First-principles data

InGaZnO4 in the amorphous state, O atom (bonded to 3 In; 3.15 Å from the defect) at an O vacancy holding one H (charge +1; as H on metal; the missing O was bonded to 3 In and 1 Zn; nearest metals Zn at 2.1 Å, In at 2.1 Å, In at 2.6 Å, In at 2.8 Å and Ga at 3.0 Å) by r2SCAN (remark: not checked against measurements; a learned potential made the glass; the structure isn't a minimum in HSE06; without the cell's charged background, about 0.2 eV higher per unit of positive charge; with the core hole its sign may differ) => initial-state O 1s binding-energy shift (relative to its element's mean in the defect-free film) -0.14 eV, initial-state O 1s binding-energy shift (relative to the same atom without the defect) -0.04 eV